[r2SCAN+rVV10] 4H-SiC(11-20) slab with the remaining surface sites capped by H atoms, reaction SiCl3CH3(g) → SiCl2CH3* + Cl* (dissociative adsorption; SiCl2CH3 goes to the C atom and Cl to the Si atom) at two bonded surface atoms (bare Si and bare C), 1.07 nm² cell (remark: charges from the smooth valence density): Bader charge of the reacting C atom at the transition state = -2.57 e, Bader charge of the reacting Cl atom at the transition state = -0.76 e
[r2SCAN+rVV10] α-cristobalite SiO2(101) with 4.9 single silanols per nm², reaction O-Sb(OEt)2* + H → O-Sb(OEt)(OCHMe)* + H2 (hydrogen abstraction by a radical; following O-H* + Sb(OEt)3 → O-Sb(OEt)2* + EtOH; the grafted Sb is bonded to one O of the surface), 1.63 nm² cell: Bader charge of the reacting C atom at the transition state = 0.51 e